We ran r2SCAN+rVV10 on the band of the Si-H stretch of SiH2 bonded to N and O (2 modes per cell) at the reacting site after the step O-SiMe3* + SiH2(NEt2)2 → O-SiH2(NEt2)* + SiMe3(NEt2) (earlier: SiMe3(NMe2) binds at O-H and loses NMe2 as HNMe2) on α-cristobalite SiO2(101) with 4.9 single silanols per nm² (1.6 nm² cell) (remark: such values missed their lab check in r2SCAN+rVV10; the product may have lower forms) and found that its harmonic band position averaged over modes with intensities as weights is 2222 1/cm, its Morse-corrected vibrational frequency is 2146 1/cm and its harmonic freq. (deuterated, H → D) is 1598 1/cm.